We ran r2SCAN with HSE06 band edges on the Ba_Al defect in AlN (remark: a further charge may be stable; this method missed its lab check) and found that its upper limit of the stable charge-state range is 2 e and its lowest stable charge state q is -1 e.
We ran DD-RSH-CAM on the C_Zr defect in tetragonal O2Zr and found that its upper limit of the stable charge-state range is 4 e and its lowest stable charge state q is -4 e.
When Sb on Ti's site in rutile TiO2 (P42/mnm) is calculated with DD-RSH-CAM (remark: a further charge may be stable; this method missed its lab check), the upper limit of the stable charge-state range is 1 e and the lowest stable charge state q is 0.00 e.
We ran hybrid DFT (HSE06) on the C_As defect in AlAs (remark: not checked against measurements) and found that its upper limit of the stable charge-state range is 0.00 e and its lowest stable charge state q is -1 e.
We ran DD-RSH-CAM on the As_i defect in rhombohedral Sb2Te3 (remark: a further charge may be stable; a lower state may be missing; this method missed its lab check) and found that its upper limit of the stable charge-state range is 0.00 e and its lowest stable charge state q is -1 e.
When the Ni_In defect in AsIn is calculated with hybrid DFT (HSE06) (remark: this method missed its lab check), the upper limit of the stable charge-state range is 0.00 e and the lowest stable charge state q is -1 e.
We ran hybrid DFT (HSE06) on the Zn_C defect in C (Fd-3m) and found that its upper limit of the stable charge-state range is 1 e and its lowest stable charge state q is -2 e.
We ran hybrid DFT (HSE06) on the Hf_C defect in 4H-CSi (on the 2b site with 4 Si neighbours at a mean 1.88 Å) (remark: a charge may not be stable) and found that its upper limit of the stable charge-state range is 3 e.
When the Al_i defect in zircon-type HfO4Si is calculated with hybrid DFT (HSE06) (remark: a lower state may be missing; this method missed its lab check), the upper limit of the stable charge-state range is 3 e.
When Na on Ga's site in β-Ga2O3 (C2/m) (on the 4i site with 6 O neighbours at a mean 1.99 Å) is calculated with DD-RSH-CAM, the upper limit of the stable charge-state range is 4 e and the lowest stable charge state q is -2 e.
We ran hybrid DFT (HSE06) on the W vacancy–H adatom complex in freestanding monolayer 2H-WSe2 (remark: a charge is only barely stable) and found that its largest stable q (signed) is 1 e and its minimum stable defect charge q_min is -2 e.
We ran DD-RSH-CAM on the B_N defect in Al7N8Sc (Cm) (an ordered alloy, on the 2a site with 4 Al neighbours at a mean 1.94 Å) (remark: a further charge may be stable) and found that its upper limit of the stable charge-state range is 4 e and its lowest stable charge state q is -2 e.
When the Mg_Al defect in zinc-blende AlP (F-43m) is calculated with hybrid DFT (HSE06) (remark: a further charge may be stable; not checked against measurements), the upper limit of the stable charge-state range is 0.00 e and the lowest stable charge state q is -1 e.
We ran r2SCAN+rVV10 with HSE06 band edges on the Sc_Mo defect in molybdenite (MoS2) (P6_3/mmc) (remark: this method missed its lab check) and found that its upper limit of the stable charge-state range is 0.00 e.
We ran hybrid DFT (HSE06) on interstitial Mg in alpha-Si3N4 (P31c) (remark: a further charge may be stable; a lower state may be missing; this method missed its lab check) and found that its upper limit of the stable charge-state range is 2 e and its lowest stable charge state q is 0.00 e.
We ran r2SCAN with HSE06 band edges on B on C's site in Si2CN4 (Aea2) (remark: a further charge may be stable; this method missed its lab check) and found that its upper limit of the stable charge-state range is 0.00 e and its lowest stable charge state q is -1 e.
When the Zn_i defect in Al7GaN8 (Cm) (an ordered alloy) is calculated with DD-RSH-CAM (remark: a lower state may be missing; this method missed its lab check), the upper limit of the stable charge-state range is 2 e.
When the Sr_Sn defect in cassiterite (O2Sn) is calculated with hybrid DFT (HSE06), the upper limit of the stable charge-state range is 2 e and the lowest stable charge state q is -2 e.
When the Cu_i defect in HfO2 (Pca2_1) is calculated with r2SCAN with HSE06 band edges (remark: a lower state may be missing; the carriers may be the host's own; a charge may not be stable; a further charge may be stable), the upper limit of the stable charge-state range is 3 e.
When F on Se's site in α-GeSe (Pnma) is calculated with r2SCAN+rVV10 with HSE06 band edges (remark: this method missed its lab check), the upper limit of the stable charge-state range is 1 e and the lowest stable charge state q is -1 e.
When the Ru_Y defect in rhombohedral FOY (R-3m) is calculated with r2SCAN with HSE06 band edges (remark: a further charge may be stable), the upper limit of the stable charge-state range is 3 e and the lowest stable charge state q is -3 e.
When the C_i defect in wurtzite CdS is calculated with r2SCAN+rVV10 with HSE06 band edges (remark: a lower state may be missing; a charge may not be stable), the upper limit of the stable charge-state range is 4 e.
We ran r2SCAN+rVV10 with HSE06 band edges on the B_i defect in rhombohedral Bi2Te3 (remark: a lower state may be missing; this method missed its lab check) and found that its upper limit of the stable charge-state range is 3 e and its lowest stable charge state q is 0.00 e.
We ran DD-RSH-CAM on the Hf_Ta defect in B-O5Ta2 (remark: this method missed its lab check) and found that its upper limit of the stable charge-state range is 1 e and its lowest stable charge state q is -1 e.